First-principles data

Formula; Symmetry; Functional; Net moment [μB/atom]; measured
scheelite-type TcKO4; -; DFT (r2SCAN); 0.00; -
Li-Sn compound LiSn; P4/mmm, no. 123; r²SCAN+rVV10; 0.00; -
Li-Ag-Ga compound Li2AgGa3; I41/amd, no. 141; DFT (r2SCAN); 0.00; -
rock-salt ZnO; Fm-3m; hybrid DFT (HSE06); 0.00; "ZnO (P63mc): saturation moment per atom = 0.0045 μB (298 K, defect-induced magnetism, 480 nm thick film, maximum versus thickness; bulk is diamagnetic, SQUID magnetometry)"